Simulation summary

rhombohedral elemental antimony, (0001) facet, 11.1 Å thick layer; PBE+D4 (remark: doubtful: it includes the strain energy of another functional's geometry); γ_surf 0.39 J/m2